Calculated properties

cubic ScNi4Cu (space group F-43m, cubic), P = 4 GPa by LDA -> DOS within ~0.2 eV of EF 0.973 states/eV per atom
AlGa3N2Sb2 (space group P3m1) by HSE -> DOS within ~0.2 eV of EF 0.272 states/eV per atom
trigonal TiMoS3Se (space group P3m1, trigonal) by GGA-PBEsol -> DOS within ~0.2 eV of EF 0.354 states/eV per atom
HfAu (space group P4/nmm) by rSCAN -> DOS within ~0.2 eV of EF 0.462 states/eV per atom